Calculations on Sb diffusion along the Σ11 (113)[1-10] symmetric tilt grain boundary in fcc Rh with r2SCAN (remark: this method missed its lab check) yield an activation energy for migration of the Sb–vacancy pair on Rh sites along [1-10] of 1.21 eV and an activation energy for migration of the Sb–vacancy pair on Rh sites along [33-2] of 2.05 eV.